Calculated properties

Crystal	System	Theory	Remark	Adsorption energy (negative if bound) [eV]
(CH3)2NNH2 adsorbed on Ir(111) precovered with 1.9 (MeCp) per nm²	1.61 nm² cell	optB88-vdW//rev-vdW-DF2	the same calculation in rev-vdW-DF2 missed its lab check on clean surfaces	-1.44
N2O adsorbed on Mo(110) precovered with 10.7 CO per nm²	1.12 nm² cell	rev-vdW-DF2	this method missed its lab check on clean surfaces; an adsorbed state may be short-lived	-1.33
Ta(NMe2)5 adsorbed on bare GaN(10-10)	molecular adsorption, coverage 0.55 nm⁻²	RPBE-D3//r2SCAN+rVV10	not checked against measurements; at best metastable, as a reacted form is lower in r2SCAN+rVV10	-1.90
Rh(EtCp)(chd) adsorbed on Rh(211) precovered with 7.9 NH per nm²	1.78 nm² cell, chd: 1,3-cyclohexadiene	rev-vdW-DF2	this method missed its lab check on clean surfaces	-1.04